Computed values

Compound	Symmetry	Method	Hill shear modulus [GPa]	Young's modulus (Voigt–Reuss–Hill average) [GPa]	C11 [GPa]	C12 [GPa]	C13 [GPa]	C33 [GPa]
ordered W₀.₇₅Mo₀.₂₅O₃	P4/mmm	SevenNet-0 (machine-learned potential)	112.2	287.1	564.3	40.35	42.74	570.6
MoSeTe	P-6m2	SevenNet-l3i5+D3(BJ) (machine-learned potential)	16.31	43.76	118.5	65.30	14.88	50.28